HSE06 hybrid DFT predicts that the (001) surface of C14H14Cl2N4Pb (P2/c) (ending in Cl (out of CCl) over H, Pb, C, NH, CCl and H, from the bulk band edges) has a conduction band minimum below the vacuum level of 3.95 eV.

HSE06 hybrid DFT predicts that the (1 1 0) face of CsSH (#87) (outermost layer H, subsurface Cs2S2, from the bulk band edges) has a conduction band minimum below the vacuum level of 0.43 eV.

HSE06 hybrid DFT predicts that the (1 0 1) face of AgCuInGaTe4 (#82) (outermost layer Te, subsurface Ga, from the bulk band edges) has a conduction band minimum below the vacuum level of 4.24 eV.

r2SCAN+rVV10 predicts that the (021) surface of Sr2HfS4 (Pbam) (ending in half a plane of S over half a plane of S and Sr, from the bulk band edges) has a conduction band minimum below the vacuum level of 3.53 eV.

HSE06 hybrid DFT gives the (0 0 1) face of Cu3Ti2Ta2O12 (#12) (outermost layer 2 O, subsurface O, from the bulk band edges) a conduction band minimum below the vacuum level of 4.92 eV.

HSE06 hybrid DFT gives the (100) surface of C16H12CdCl2N4O2 (C2/c) (ending in H over H and C, from the bulk band edges) a conduction band minimum below the vacuum level of 2.32 eV.

HSE06 hybrid DFT gives the (1 1 0) face of ordered AgInSe0.5S1.5 (#5) (outermost layer Se, subsurface In, from the bulk band edges) a conduction band minimum below the vacuum level of 4.77 eV.

HSE06 hybrid DFT gives the (0 1 0) face of ordered Sn0.5Ge0.5Te (#6) (outermost layer a half-occupied layer of GeTe, subsurface SnTe, from the bulk band edges) a conduction band minimum below the vacuum level of 4.10 eV.

HSE06 hybrid DFT predicts that the (10-10) face of SrIrTeO6 (#149) (outermost layer SrO2, subsurface Ir, from the bulk band edges) has a conduction band minimum below the vacuum level of 2.86 eV.

HSE06 hybrid DFT gives the (1 0 -1) face of BiAl(BO3)2 (#5) (outermost layer O, subsurface O and O, from the bulk band edges) a conduction band minimum below the vacuum level of 3.69 eV.

r2SCAN+rVV10 gives the (0 1 0) face of Zn2MnTe3 (#9) (outermost layer Zn2Te2, subsurface ZnMnTe2, from the bulk band edges) a conduction band minimum below the vacuum level of 3.64 eV.

r2SCAN meta-GGA gives the (0 1 1) face of AsPO5 (#19) (outermost layer O, subsurface O, P and 2 O, from the bulk band edges) a conduction band minimum below the vacuum level of 5.71 eV.

HSE06 hybrid DFT predicts that the (0001) face of WSe2 (#186) (outermost layer Se, subsurface W, Se and Se, from the bulk band edges) has a conduction band minimum below the vacuum level of 3.69 eV. Measurements on WSe2 (P63/mmc) find an electron affinity of 4 eV (n-type).

HSE06 hybrid DFT predicts that the (1 2 0) face of Li2ZnSiO4 (#31) (outermost layer Li, subsurface O, Zn, a half-occupied layer of O and LiO, from the bulk band edges) has a conduction band minimum below the vacuum level of 1.23 eV.

r2SCAN meta-GGA gives the (0 1 0) face of CaWON2 (#26) (outermost layer O, subsurface Ca, from the bulk band edges) a conduction band minimum below the vacuum level of 3.28 eV.

HSE06 hybrid DFT predicts that the (1 1 0) face of LaScF6 (#225) (outermost layer 2 F, subsurface LaScF2, from the bulk band edges) has a conduction band minimum below the vacuum level of 2.04 eV.

r2SCAN+U predicts that the (010) surface of Ni2P2O7 (C2/m) (ending in Ni over 2 O, from the bulk band edges) has a conduction band minimum below the vacuum level of 3.15 eV.

r2SCAN meta-GGA gives the (100) surface of Bi12TiO20 (I23) (ending in 2 O over Bi2O2, from the bulk band edges) a conduction band minimum below the vacuum level of 3.07 eV.

r2SCAN+rVV10 predicts that the (111) surface of Ag2CdGeTeSe3 (Cm) (ending in Se over Ge, Se and Ag, from the bulk band edges) has a conduction band minimum below the vacuum level of 5.10 eV.

HSE06 hybrid DFT predicts that the (111) surface of Rb2B12H12 (Fm-3) (ending in 3 H over Rb, from the bulk band edges) has a conduction band minimum below the vacuum level of 0.81 eV.

HSE06 hybrid DFT gives the (0 0 1) face of TbCuS2 (#14) (outermost layer a half-occupied layer of S, subsurface Cu, from the bulk band edges) (remark: 4f levels left out) a conduction band minimum below the vacuum level of 3.76 eV.

r2SCAN+rVV10 predicts that the (1 0 0) face of Pb2PdBr6 (#14) (outermost layer Br, subsurface Pb, from the bulk band edges) has a conduction band minimum below the vacuum level of 5.30 eV.

r2SCAN meta-GGA gives the (0 0 1) face of BaVO3Cl (#62) (outermost layer O, subsurface BaO2, from the bulk band edges) a conduction band minimum below the vacuum level of 4.65 eV.

HSE06 hybrid DFT gives the (100) surface of monoclinic Y2O3 (C2/m) (ending in O over Y, from the bulk band edges) a conduction band minimum below the vacuum level of 0.63 eV. Experimentally, Y2O3 (Ia-3) has an electron affinity of 1.84 eV.